crystal, system, method, remark, "trap energy ET − EV for the -2/-3 transition, with respect to the In0.5Ga0.5As valence band [eV]", trap level (-2/-3) below EC of In0.5Ga0.5As [eV], defect level (-2/-3) above EV of a-Al2O3 [eV], "separation between the amorphous Al2O3 conduction-band edge and the -2/-3 trap level, EC − Et [eV]"
Ga vacancy near the Al2O3/In0.5Ga0.5As(110) interface, "interface 1, upper (110) surface of In0.5Ga0.5As adjoining Al2O3: site 1.0 Å within In0.5Ga0.5As, bonded to 3 As + 1 O", HSE, one site in one model; one charge is only metastable; includes a wider rearrangement of the stack; the carrier is trapped on other atoms nearby; this method missed its lab check, 0.75, -0.23, 4.85, 0.59